r²SCAN run on La2ScRh4P3 (P-4m2) finished: rigidity modulus = 51.4 GPa, Young's modulus E = 138 GPa, negative ratio of transverse to axial strain = 0.34, volumetric mass density = 7.77 g/cm3, hydrostatic bulk modulus = 144 GPa, universal anisotropic index = 0.49
r²SCAN+U run on CaMn₃O₆ (P2₁/c) finished: rigidity modulus = 72.4 GPa, Young's modulus E = 184 GPa, negative ratio of transverse to axial strain = 0.27, volumetric mass density = 4.58 g/cm3, hydrostatic bulk modulus = 130 GPa, universal anisotropic index = 0.46